With r2SCAN, we obtain for P substituting for Si at the symmetric Σ3 [1$\bar{1}$0] tilt grain boundary with (112) boundary plane in fluorite CoSi$_2$ (one Si atom replaced by solute per 1.04 nm² of GB, 1.2 Å from the boundary plane) (remark: not checked against measurements) an energy of the segregated solute minus that of the solute on a substitutional site in bulk CoSi$_2$ of -0.02 eV.